Simulation summary

r2SCAN+rVV10 gives GaSb (110) [F-43m] with a CuAlTe₂ (110) [I-42d] overlayer a work of separation per unit interface area of 1.13 J/m², a shortest interatomic distance across the interface of 2.51 Å and an interface dipole potential step of 0.10 eV.

r2SCAN+rVV10 with HSE06 band edges gives the As₂Te₃ (100) [C2/m]/TiS₂ (0001) [P-3m1] interface a valence-band offset (As₂Te₃ minus TiS₂) of 0.15 eV and a conduction-band offset (As₂Te₃ minus TiS₂) of 0.20 eV.

r2SCAN meta-GGA gives NbOs on amorphous Al2O3 (remark: a learned potential made the glass; this method failed a lab check: effective work function on HfO₂) an effective metal work function of 4.319 eV.

r2SCAN+rVV10 predicts that Al (111) [Fm-3m] with a HfZrO₄ (10-2) [P2₁] overlayer (remark: an idealized interface; this method failed its lab check) has an inverse areal capacitance of the interface with ions free to relax of 0.3 m²/F and an extra SiO₂-equivalent thickness with electronic and lattice screening of 0.1 Å.

r2SCAN+rVV10 gives SbI₃ (10-11) [R-3] with an YSi₂ (10-11) [P6/mmm] overlayer a shortest interatomic distance across the interface of 2.77 Å and an interface dipole barrier of -0.74 eV.

r2SCAN+rVV10 gives CaMg₂As₂ (0001) [P-3m1] with a Nb₃Pt (111) [Pm-3n] overlayer (remark: this method failed a lab check: work of separation) a work of separation per unit area of 2.49 J/m².

r2SCAN+rVV10 with HSE06 band edges predicts that 1L-arsenene contacted by Os (0001) (remark: this method failed a lab check: a barrier's change between two contacts, against spectra) has a ΦBn of 0.879 eV and a ΦBp of 1.225 eV.

r2SCAN+rVV10 predicts that ZnSe (100) [F-43m] with a CuAl (001) [C2/m] overlayer (remark: this method failed a lab check: work of separation) has a work of separation per unit area of 1.15 J/m².

r2SCAN meta-GGA gives WSi₂ on O-terminated diamond (111) an interface energy E_int of -4.38 J/m².

HSE06 hybrid DFT gives As_Si substitutional impurity at the ZrSi₂(010)∥Si(001) interface (1.69×10¹⁴ per cm²) (remark: the contact is strongly strained; an idealized interface; the same calculation in r2SCAN failed its lab check) an energy with respect to the main interfacial site when replacing Si in the silicon interior of 0.77 eV, an energy at the substitutional site in the third Si atomic layer relative to the main interface site of 0.52 eV, an energy for Si-site substitution in the second ZrSi₂ atomic layer with respect to the main interfacial site of 0.00 eV, an energy on the Si site in the third ZrSi₂ atomic layer relative to the main interface site of 0.08 eV and an energy at the Si site in bulk ZrSi₂ relative to the main interface site of -0.14 eV.

r2SCAN+rVV10 predicts that SmSF (001) [P4/nmm] with a TbZn (100) [Pm-3m] overlayer has a shortest interatomic distance across the interface of 2.62 Å and an interface dipole barrier of -1.54 eV.

r2SCAN+rVV10 with HSE06 band edges gives a Tm (10-10) [P6₃/mmc]/GeS (100) [Pnma] Schottky contact (remark: this method failed a lab check: a barrier's change between two metals on one substrate; 4f levels left out) a ΦBn of 0.34 eV and a ΦBp of 1.35 eV.